First-principles data

## GaAs1−xSbx (x = 0.75)/Al0.3125Ga0.6875As0.5Sb0.5 on InP(001)
HSE06 with spin–orbit coupling results
ΔE_c (Al0.3125Ga0.6875As0.5Sb0.5 relative to GaAs0.25Sb0.75): 0.126 eV
ΔE_v (GaAs0.25Sb0.75 relative to Al0.3125Ga0.6875As0.5Sb0.5): 0.391 eV
theoretical E_g(GaAs0.25Sb0.75): 0.634 eV
theoretical E_g(Al0.3125Ga0.6875As0.5Sb0.5): 1.15 eV

## Al0.625Ga0.375As/Al0.1875Ga0.8125As on GaAs(001)
HSE06 with spin–orbit coupling results
ΔE_c (Al0.1875Ga0.8125As relative to Al0.625Ga0.375As): -0.166 eV
ΔE_v (Al0.625Ga0.375As relative to Al0.1875Ga0.8125As): -0.255 eV
theoretical E_g(Al0.625Ga0.375As): 1.95 eV
theoretical E_g(Al0.1875Ga0.8125As): 1.53 eV

## Sr0.5Pb0.5Hf0.5Sn0.5O3/LaAl0.25Lu0.75O3 on Sr0.5Pb0.5Hf0.5Sn0.5O3(001)
a dielectric-dependent hybrid with spin–orbit coupling results
remark: this method failed a lab check: barrier for electrons
ΔE_c (LaAl0.25Lu0.75O3 relative to Sr0.5Pb0.5Hf0.5Sn0.5O3): 1.86 eV

## Ge/Al0.3125Ga0.6875As0.625P0.375 on Ge(110)
HSE06 with spin–orbit coupling results
remark: this method failed a lab check: barrier for electrons
ΔE_c (Al0.3125Ga0.6875As0.625P0.375 relative to Ge): 0.324 eV

## InAs0.625P0.375/In0.75Al0.25P on InAs0.25P0.75(001)
HSE06 with spin–orbit coupling results
ΔE_c (In0.75Al0.25P relative to InAs0.625P0.375): 0.618 eV
ΔE_v (InAs0.625P0.375 relative to In0.75Al0.25P): 0.346 eV
theoretical E_g(InAs0.625P0.375): 0.688 eV
theoretical E_g(In0.75Al0.25P): 1.65 eV

## Ge/InxGa1−xP (x = 0.375) on GaAs(110)
HSE06 with spin–orbit coupling results
remark: this method failed a lab check: barrier for electrons
ΔE_c (In0.375Ga0.625P relative to Ge): 0.249 eV

## MgS0.75Te0.25/Hg0.3125Zn0.6875S0.5Se0.5 on MgS0.75Te0.25(001)
HSE06 with spin–orbit coupling results
ΔE_c (Hg0.3125Zn0.6875S0.5Se0.5 relative to MgS0.75Te0.25): -1.34 eV
ΔE_v (MgS0.75Te0.25 relative to Hg0.3125Zn0.6875S0.5Se0.5): -0.295 eV
theoretical E_g(MgS0.75Te0.25): 3.11 eV
theoretical E_g(Hg0.3125Zn0.6875S0.5Se0.5): 1.47 eV

## AlxGa1−xAs (x = 0.0625)/InxGa1−xAs (x = 0.0625) on GaAs(001)
HSE06 with spin–orbit coupling results
ΔE_c (In0.0625Ga0.9375As relative to Al0.0625Ga0.9375As): -0.112 eV
ΔE_v (Al0.0625Ga0.9375As relative to In0.0625Ga0.9375As): -0.0699 eV
theoretical E_g(Al0.0625Ga0.9375As): 1.37 eV
theoretical E_g(In0.0625Ga0.9375As): 1.19 eV

## β-AlxIn1−xGaO3 (x = 0.75)/β-Ga2O3 on β-Ga2O3(−201)
a dielectric-dependent hybrid with spin–orbit coupling results
ΔE_c (β-Ga2O3 relative to β-Al0.75In0.25GaO3): -0.544 eV
theoretical E_g(β-Al0.75In0.25GaO3): 5.53 eV
theoretical E_g(β-Ga2O3): 5.05 eV

## Ge0.875Sn0.125/Si on Si0.5Ge0.5(001)
HSE06 with spin–orbit coupling results
ΔE_c (Si relative to Ge0.875Sn0.125): -0.544 eV
ΔE_v (Ge0.875Sn0.125 relative to Si): 1.04 eV
theoretical E_g(Si): 0.793 eV

## BaxSr1−xTiO3 (x = 0.5)/YInO3 on YInO3(001)
a dielectric-dependent hybrid with spin–orbit coupling results
remark: this method failed a lab check: barrier for electrons
ΔE_c (YInO3 relative to Ba0.5Sr0.5TiO3): 1.29 eV

## InxGa1−xP (x = 0.5)/In0.5Al0.375Ga0.125As0.9375P0.0625 on GaAs(001)
HSE06 with spin–orbit coupling results
ΔE_c (In0.5Al0.375Ga0.125As0.9375P0.0625 relative to In0.5Ga0.5P): -0.174 eV
ΔE_v (In0.5Ga0.5P relative to In0.5Al0.375Ga0.125As0.9375P0.0625): -0.403 eV
theoretical E_g(In0.5Ga0.5P): 1.94 eV
theoretical E_g(In0.5Al0.375Ga0.125As0.9375P0.0625): 1.36 eV